Computed values

Within r2SCAN+rVV10, In-Sn-Mg-O glass (cation ratio In:Sn:Mg = 66:20:14) (remark: a learned potential made the glass; this method failed its lab check; its conductivities tend to be low) is found to have a thermal conductivity (Allen-Feldman, 300 K) of 0.799 W/m·K and a coefficient of thermal diffusivity at 300 K of 0.317 mm²/s.

amorphous Ge50Si11Te39 was studied in r2SCAN+rVV10 (remark: a learned potential made the glass; this method failed its lab check; its conductivities tend to be low), where its thermal conductivity (Allen-Feldman, 300 K) equals 0.177 W/m·K and its coefficient of thermal diffusivity at 300 K equals 0.131 mm²/s.